Computed values

Compound & Space group & Case & Theory & (S²σ/τ)_max at T = 300 K [×10¹⁰ W/(m K² s)] & (S²σ/τ)_max at T = 600 K [×10¹⁰ W/(m K² s)] & (S²σ/τ)_max at T = 900 K [×10¹⁰ W/(m K² s)] \\
\hline
CsAg(NO$_3$)$_2$ & C2/m & electrons as charge carriers & HSE06 + SOC & 11 & 17 & 18 \\